1. the first transition state in the aqueous cleavage of the Si-O bond of Si(NH2)(OH)2-OSiH3 (a cluster model of silicon oxynitride) by F⁻, 3 further explicit waters, etchant at 1 mol/L, associative path; at this point: Si-F forms: B3LYP-D4/C-PCM Si-O bond distance (bond to the leaving group) 1.667 Å, magnitude of the imaginary vibrational frequency 140 cm-1, length of the partially formed Si-F bond 2.286 Å, ∠(incoming group···central atom–leaving group) 178 degrees
2. third transition state in the aqueous cleavage of the Si-O bond of Si(OH)2F-OSiH3 (a cluster model of SiO2) by water (helped by H3PO4), 3 further explicit waters, etchant at 1 mol/L, associative path; at this point: H transfer: B3LYP-D4/C-PCM Si-O bond distance (bond to the leaving group) 1.840 Å, magnitude of the imaginary vibrational frequency 594 cm-1